crystal	symmetry	system	functional	remark	result
Cd$_2$SnSiP$_4$	I$\bar{4}$, tetragonal	temperature: 300, mass of: Cd, mass: 200.6	Boltzmann equation in r2SCAN, with Cd's mass set to 200.6	-	orientation-averaged phonon thermal conductivity at room temperature from the Boltzmann transport equation using r²SCAN and a modified mass for one element 9.16 W/m·K; largest principal value of the r2SCAN BTE lattice thermal conductivity tensor at room temperature with the mass of one element artificially altered 9.54 W/m·K; minimum over directions of the lattice thermal conductivity κ$_l$ at room temperature from r2SCAN Boltzmann transport with mass substitution on one element 8.39 W/m·K; κ$_{lat}$ anisotropy ratio (max/min) at room temperature from the r2SCAN phonon BTE with mass substitution on a single element 1.14; direction-averaged κ$_L$ at room temperature without isotope scattering (r2SCAN phonon BTE, modified atomic mass for one element) 9.47 W/m·K; mean fractional linewidth ⟨Γ/ω⟩ at room temperature from the phonon BTE (r2SCAN, one element assigned a different mass) 0.77 %
CdAlSbTe	R3m	temperature: 300, mass of: Al, mass: 118.2	Boltzmann equation in r2SCAN+rVV10, with Al's mass set to 118.2	-	orientation-averaged phonon thermal conductivity at room temperature from the Boltzmann transport equation using r²SCAN and a modified mass for one element 7.02 W/m·K; largest principal value of the r2SCAN BTE lattice thermal conductivity tensor at room temperature with the mass of one element artificially altered 7.32 W/m·K; minimum over directions of the lattice thermal conductivity κ$_l$ at room temperature from r2SCAN Boltzmann transport with mass substitution on one element 6.43 W/m·K; κ$_{lat}$ anisotropy ratio (max/min) at room temperature from the r2SCAN phonon BTE with mass substitution on a single element 1.14; direction-averaged κ$_L$ at room temperature without isotope scattering (r2SCAN phonon BTE, modified atomic mass for one element) 7.11 W/m·K; mean fractional linewidth ⟨Γ/ω⟩ at room temperature from the phonon BTE (r2SCAN, one element assigned a different mass) 1.45 %
cristobalite-type boron arsenate	-	temperature: 300, mass of: B, mass: 88.9	Boltzmann equation in r2SCAN, with B's mass set to 88.9	-	orientation-averaged phonon thermal conductivity at room temperature from the Boltzmann transport equation using r²SCAN and a modified mass for one element 34.26 W/m·K; largest principal value of the r2SCAN BTE lattice thermal conductivity tensor at room temperature with the mass of one element artificially altered 36.04 W/m·K; minimum over directions of the lattice thermal conductivity κ$_l$ at room temperature from r2SCAN Boltzmann transport with mass substitution on one element 30.71 W/m·K; κ$_{lat}$ anisotropy ratio (max/min) at room temperature from the r2SCAN phonon BTE with mass substitution on a single element 1.17; direction-averaged κ$_L$ at room temperature without isotope scattering (r2SCAN phonon BTE, modified atomic mass for one element) 36.51 W/m·K; mean fractional linewidth ⟨Γ/ω⟩ at room temperature from the phonon BTE (r2SCAN, one element assigned a different mass) 0.91 %
BiGa2S4	P4/nnc	temperature: 300, grain: 20, mass of: Bi, mass: 121.8	Boltzmann equation in r2SCAN+rVV10, with Bi's mass set to 121.8	-	orientation-averaged phonon thermal conductivity at room temperature from the Boltzmann transport equation using r²SCAN and a modified mass for one element 5.02 W/m·K; largest principal value of the r2SCAN BTE lattice thermal conductivity tensor at room temperature with the mass of one element artificially altered 7.34 W/m·K; minimum over directions of the lattice thermal conductivity κ$_l$ at room temperature from r2SCAN Boltzmann transport with mass substitution on one element 3.86 W/m·K; κ$_{lat}$ anisotropy ratio (max/min) at room temperature from the r2SCAN phonon BTE with mass substitution on a single element 1.90; direction-averaged κ$_L$ at room temperature without isotope scattering (r2SCAN phonon BTE, modified atomic mass for one element) 5.10 W/m·K; mean fractional linewidth ⟨Γ/ω⟩ at room temperature from the phonon BTE (r2SCAN, one element assigned a different mass) 1.44 %
TmGaO$_3$ (thulium gallium oxide)	P6$_3$cm, hexagonal	temperature: 300, grain: 20, mass of: Tm, mass: 88.9	Boltzmann equation in r2SCAN, with Tm's mass set to 88.9	-	orientation-averaged phonon thermal conductivity at room temperature from the Boltzmann transport equation using r²SCAN and a modified mass for one element 15.70 W/m·K; largest principal value of the r2SCAN BTE lattice thermal conductivity tensor at room temperature with the mass of one element artificially altered 19.52 W/m·K; minimum over directions of the lattice thermal conductivity κ$_l$ at room temperature from r2SCAN Boltzmann transport with mass substitution on one element 13.79 W/m·K; κ$_{lat}$ anisotropy ratio (max/min) at room temperature from the r2SCAN phonon BTE with mass substitution on a single element 1.42; direction-averaged κ$_L$ at room temperature without isotope scattering (r2SCAN phonon BTE, modified atomic mass for one element) 15.89 W/m·K; mean fractional linewidth ⟨Γ/ω⟩ at room temperature from the phonon BTE (r2SCAN, one element assigned a different mass) 2.00 %
CuHg$_2$GaS$_4$ (copper mercury gallium sulfide)	I$\bar{4}$2m, tetragonal	temperature: 300, mass of: Hg, mass: 66.6	Boltzmann equation in r2SCAN, with Hg's mass set to 66.6	-	orientation-averaged phonon thermal conductivity at room temperature from the Boltzmann transport equation using r²SCAN and a modified mass for one element 1.46 W/m·K; largest principal value of the r2SCAN BTE lattice thermal conductivity tensor at room temperature with the mass of one element artificially altered 1.60 W/m·K; minimum over directions of the lattice thermal conductivity κ$_l$ at room temperature from r2SCAN Boltzmann transport with mass substitution on one element 1.17 W/m·K; κ$_{lat}$ anisotropy ratio (max/min) at room temperature from the r2SCAN phonon BTE with mass substitution on a single element 1.37; direction-averaged κ$_L$ at room temperature without isotope scattering (r2SCAN phonon BTE, modified atomic mass for one element) 1.46 W/m·K; mean fractional linewidth ⟨Γ/ω⟩ at room temperature from the phonon BTE (r2SCAN, one element assigned a different mass) 5.46 %
Mg$_2$Cd$_3$SeS$_4$	I$\bar{4}$m2, tetragonal	temperature: 300, mass of: Cd, mass: 65.4	Boltzmann equation in r2SCAN, with Cd's mass set to 65.4	-	orientation-averaged phonon thermal conductivity at room temperature from the Boltzmann transport equation using r²SCAN and a modified mass for one element 9.90 W/m·K; largest principal value of the r2SCAN BTE lattice thermal conductivity tensor at room temperature with the mass of one element artificially altered 10.98 W/m·K; minimum over directions of the lattice thermal conductivity κ$_l$ at room temperature from r2SCAN Boltzmann transport with mass substitution on one element 7.76 W/m·K; κ$_{lat}$ anisotropy ratio (max/min) at room temperature from the r2SCAN phonon BTE with mass substitution on a single element 1.41; direction-averaged κ$_L$ at room temperature without isotope scattering (r2SCAN phonon BTE, modified atomic mass for one element) 10.18 W/m·K; mean fractional linewidth ⟨Γ/ω⟩ at room temperature from the phonon BTE (r2SCAN, one element assigned a different mass) 1.16 %
Sc2SiTe	R-3m	temperature: 300, mass of: Te, mass: 28.1	Boltzmann equation in r2SCAN+rVV10, with Te's mass set to 28.1	without scattering by electrons; metallic, and in good metals electrons carry most of the heat; the lattice part leaves out scattering by electrons, so may be too high	orientation-averaged phonon thermal conductivity at room temperature from the Boltzmann transport equation using r²SCAN and a modified mass for one element 21.60 W/m·K; largest principal value of the r2SCAN BTE lattice thermal conductivity tensor at room temperature with the mass of one element artificially altered 22.19 W/m·K; minimum over directions of the lattice thermal conductivity κ$_l$ at room temperature from r2SCAN Boltzmann transport with mass substitution on one element 20.43 W/m·K; κ$_{lat}$ anisotropy ratio (max/min) at room temperature from the r2SCAN phonon BTE with mass substitution on a single element 1.09; direction-averaged κ$_L$ at room temperature without isotope scattering (r2SCAN phonon BTE, modified atomic mass for one element) 21.80 W/m·K; κ$_{ph}$,a (300 K, r2SCAN BTE, modified mass for one atomic species) 22.19 W/m·K